Computed values

Q: What does r2SCAN give for CaSnPb2 (P4/mmm) (remark: doubtful)?
A: The average electron speed at the Fermi level is 5.911 10⁵ m/s.

Q: What does PBEsol give for GdYTe2 (P-6m2)?
A: The average electron speed at the Fermi level is 1.799 10⁵ m/s and the maximum local spin moment is 6.994 μB.

Task: estimate the LDA result for CuIn (R-3m) (remark: doubtful).
Answer: average electron speed at the Fermi level 10.54 10⁵ m/s

Q: What does LDA give for Cd2Bi (P6/mmm)?
A: The average electron speed at the Fermi level is 8.463 10⁵ m/s.

Task: estimate the PBEsol result for SnCdS2 (P4/mmm) (remark: doubtful).
Answer: average electron speed at the Fermi level 7.133 10⁵ m/s

When Ag (Fm-3m) is measured, the shear modulus is 30.3 GPa (fcc), the Young's modulus is 76 GPa (fcc), the C11 is 124 GPa (single crystal, 300 K), the C12 is 89.7 GPa (fcc, single crystal, 298 K) and the C44 is 46 GPa (single crystal, 300 K).
Q: What does PBEsol give for Ag?
A: The average electron speed at the Fermi level is 14.16 10⁵ m/s, the VRH shear modulus G is 34.61 GPa, the polycrystalline Young's modulus (Hill) is 94.73 GPa, the elastic tensor component C11 is 144.6 GPa, the elastic tensor component C12 is 108.0 GPa and the elastic tensor component C44 is 52.88 GPa.

Task: estimate the PBE result for InTe (Pm-3m).
Answer: average electron speed at the Fermi level 7.980 10⁵ m/s

Task: estimate the r2SCAN result for HfMoN2 (P-6m2) (fixed HfZrN2 cell) (remark: doubtful).
Answer: average electron speed at the Fermi level 3.168 10⁵ m/s

Q: What does PBEsol give for SnVGe2 (Pmm2) (fixed SnSiGe2 cell)?
A: The average electron speed at the Fermi level is 2.144 10⁵ m/s.

Q: What does RPBE give for NiAg (R-3m)?
A: The average electron speed at the Fermi level is 3.248 10⁵ m/s and the maximum local spin moment is 0.288 μB.

Q: What does PBEsol give for hcp Ni (P63/mmc) (remark: doubtful)?
A: The average electron speed at the Fermi level is 2.020 10⁵ m/s.

Q: What does AM05 give for Mn2SeTe (P-6m2) (-3.6% strain along [0001], no Poisson relaxation)?
A: The average electron speed at the Fermi level is 3.013 10⁵ m/s and the maximum local spin moment is 3.640 μB.

Q: What does LDA give for Ge (P63/mmc) (remark: doubtful)?
A: The average electron speed at the Fermi level is 12.85 10⁵ m/s.

Task: estimate the AM05 result for Al3Sn (I4/mmm) (remark: doubtful).
Answer: average electron speed at the Fermi level 10.97 10⁵ m/s

Task: estimate the PBEsol result for PdIn3 (Immm) (remark: doubtful).
Answer: average electron speed at the Fermi level 9.603 10⁵ m/s

Task: estimate the LDA result for AuAlOSe (Pmm2).
Answer: average electron speed at the Fermi level 5.568 10⁵ m/s

Task: estimate the PBEsol result for alpha-Zr (remark: doubtful).
Answer: average electron speed at the Fermi level 2.935 10⁵ m/s

Q: What does LDA give for MgIn3 (P4/mmm) (relaxed from Cmmm) (remark: doubtful)?
A: The average electron speed at the Fermi level is 9.608 10⁵ m/s.

Q: What does BLYP give for Ag2CoAl (P3m1) (at p = 2.5 GPa) (remark: doubtful)?
A: The average electron speed at the Fermi level is 4.007 10⁵ m/s.

Q: What does LDA (VWN) give for Cd2SSe (R-3m)?
A: The average electron speed at the Fermi level is 3.703 10⁵ m/s.

Q: What does PBE+D3(BJ) give for HgInO2 (P4mm) (remark: doubtful)?
A: The average electron speed at the Fermi level is 4.475 10⁵ m/s.

Q: What does LDA give for NiAs-type ZrTe (remark: doubtful)?
A: The average electron speed at the Fermi level is 3.392 10⁵ m/s.

Task: estimate the PW91 result for PbSnBi2 (P3m1) (-0.75% biaxial strain in the (0001) plane) (remark: doubtful).
Answer: average electron speed at the Fermi level 5.808 10⁵ m/s

Task: estimate the RPBE result for CoAgAl (I4mm).
Answer: average electron speed at the Fermi level 4.344 10⁵ m/s

Q: What does PBE give for NiAg2 (Immm)?
A: The average electron speed at the Fermi level is 4.779 10⁵ m/s.

Q: What does PBE give for BaPdO2 (P4/mmm)?
A: The average electron speed at the Fermi level is 2.747 10⁵ m/s, the VRH shear modulus G is 51.09 GPa, the polycrystalline Young's modulus (Hill) is 130.2 GPa, the elastic tensor component C11 is 205.2 GPa, the elastic tensor component C12 is 94.35 GPa and the elastic tensor component C13 is 44.49 GPa.

Task: estimate the PBEsol result for TiAg (P4/nmm) (fixed TiCd cell) (remark: doubtful).
Answer: average electron speed at the Fermi level 2.255 10⁵ m/s

Q: What does PBEsol give for LaO (Fm-3m) (on the lattice of CeO)?
A: The average electron speed at the Fermi level is 7.898 10⁵ m/s.

Task: estimate the PBEsol result for Mn2SSe (P-6m2) (at p = 5 GPa).
Answer: average electron speed at the Fermi level 2.386 10⁵ m/s and maximum local spin moment 2.808 μB

Task: estimate the PBEsol result for SnAg2Cd (Fm-3m) (at p = 12 GPa) (remark: doubtful).
Answer: average electron speed at the Fermi level 10.27 10⁵ m/s

Q: What does PBE give for B2 CoAl (Pm-3m) (at 6 GPa) (remark: doubtful)?
A: The average electron speed at the Fermi level is 3.043 10⁵ m/s.

Task: estimate the PBE result for CdFeOS (R3m).
Answer: average electron speed at the Fermi level 1.840 10⁵ m/s, spin polarization near the Fermi level -55.96 % and maximum local spin moment 3.289 μB